DFT results

Crystal; Symmetry; Case; Method; Remark; Result
zinc-blende ZnSe; -; selenium–zinc divacancy (V_{Se}–V_{Zn}), charge -2; DFT (r2SCAN); -; "mean QTAIM charge q(Zn) of 3 atoms 2.6 Å from the centre of the defect 0.57 e; mean QTAIM charge q(Se) of 3 atoms 2.9 Å from the centre of the defect -0.76 e; mean QTAIM charge q(Se) of 6 atoms 4.0 Å from the centre of the defect -0.81 e; mean QTAIM charge q(Zn) of 5 atoms 4.1 Å from the centre of the defect 0.78 e"
Nb2N (diniobium nitride); P-31m; Zn interstitial migration; DFT (r2SCAN); -; "Q_Bader(Zn), lowest-energy state -1.07 e; μ(Zn) in the lowest-energy state 0 Bohr magnetons; relaxation volume Ω_rel of the lowest-energy state 17.1 Å^3; closest Zn-Nb contact in the lowest-energy structure 2.37 Å; closest Zn-N contact in the lowest-energy structure 2.72 Å"
zinc in place of an ruthenium atom in amorphous Ru50Ti50; -; mean over sites; DFT (r2SCAN); a learned potential made the glass; "Bader charge of Zn -0.49 e; volume of the Bader basin of Zn 15.4 Å^3; magnetic moment per Zn atom 0 Bohr magnetons; nearest-neighbour distance from Zn 2.54 Å"
amorphous InGaZnO4 with 6.9 OH per nm²; -; "surface Zn atom (bonded to 3 O, and to O of the adsorbate; 0.8 Å below the adsorbate-free surface's top heavy atom) beside the adsorbed product of the step O-Sn(OMe)3* + H2O → O-Sn(OH)(OMe)2* + MeOH (earlier: Sn(OMe)4 monomer binds at O-H and loses OMe as MeOH), coverage 0.86 per nm²"; r2SCAN on r2SCAN+rVV10 geometries; "one small patch, and a learned potential made the glass; the surface is metastable, as it has a lower form; the product may have lower forms"; "Zn Bader charge (ground state) 1.30 e; q_Bader(Zn) with the core hole (hole charge included) 1.89 e"
an extra Zn atom in amorphous MgSiO3; -; charge +1, mean over cells' lowest sites; DFT (r2SCAN); a learned potential made the glass; "Bader charge of Zn 0.79 e; total magnetic moment 1 Bohr magnetons"
zinc-blende ZnS; F-43m; Cl on S's site, charge +1, atom: Zn with 3 S at 2.28 to 2.29 Å and 1 Cl at 2.57 Å, 2.6 Å from the defect; DFT (r2SCAN); -; "net Bader charge on Zn in the ground state 0.96 e; shift in the QTAIM atomic charge of Zn from its value in the defect-free crystal 0.02 e"
an extra Zn atom in amorphous Na2Si2O5; -; charge +2, mean over cells' lowest sites; DFT (r2SCAN); a learned potential made the glass; "Bader charge of Zn 1.33 e; total magnetic moment 0.0 Bohr magnetons"
wurtzite ZnO(10-10) face after fluorination to 11.9 F atoms per nm²; -; "surface Zn atom (bonded to O and 2 F, and to Cl of the adsorbate; 0.1 Å below the adsorbate-free surface's top heavy atom) beside reacted TaCl5 (split into Cl4Ta (on F, O and Zn) and Cl (on Zn)), coverage 0.75 per nm²"; r2SCAN on r2SCAN+rVV10 geometries; "the surface is metastable, as it has a lower form; other products may be lower"; "Zn Bader charge (ground state) 1.35 e; q_Bader(Zn) with the core hole (hole charge included) 1.92 e"